Computed values

r2SCAN gives SrNpN3 (No. 12) an average Bader charge of Sr of 1.58 e, an average Bader charge of Np of 2.40 e and an average Bader charge of N of -1.33 e.
r2SCAN+rVV10 gives Na2CeAcSe4 (No. 10) an average Bader charge of Na of 0.86 e, an average Bader charge of Ce of 1.81 e, an average Bader charge of Ac of 1.98 e and an average Bader charge of Se of -1.38 e.
r2SCAN predicts that BaSO3 (No. 11) has an average Bader charge of Ba of 1.68 e, an average Bader charge of S of 2.58 e and an average Bader charge of O of -1.42 e.
r2SCAN predicts that Hf4MnIr2 (No. 166) has an average Bader charge of Hf of 1.54 e, an average Bader charge of Mn of -0.63 e and an average Bader charge of Ir of -2.76 e.
r2SCAN gives Mn3P2 (No. 12) an average Bader charge of Mn of 0.77 e and an average Bader charge of P of -1.16 e.
r2SCAN gives Ca2CuAl2 (No. 71) an average Bader charge of Ca of 1.31 e, an average Bader charge of Cu of -1.81 e and an average Bader charge of Al of -0.40 e.
r2SCAN predicts that Ba2SrReO6 (No. 148) has an average Bader charge of Ba of 1.59 e, an average Bader charge of Sr of 1.58 e, an average Bader charge of Re of 2.86 e and an average Bader charge of O of -1.27 e.
r2SCAN+rVV10 predicts that C10H9CuN3O6PV (No. 2) has an average Bader charge of H of 0.15 e.